Simulation summary

PBEsol ΔSCF on r2SCAN+rVV10 geometries run on α-cristobalite SiO2(101) with 4.9 single silanols per nm², surface O atom (bonded to Si; accepting an H bond from N, accepting an H bond from O; level with the adsorbate-free surface's top heavy atom) beside reacted Nb(NtBu)(NEt2)3 (turned into C16H41N4Nb (with H2 from the slab, on O)), coverage 0.61 per nm² (remark: its lab check passed, but had no case like this; other products may be lower) finished: O 1s binding energy (referenced to the vacuum level of the adsorbate-free surface, calibrated to one measured line) = 535.20 eV, O 1s chemical shift referenced to the substrate's own O 1s line = -2.74 eV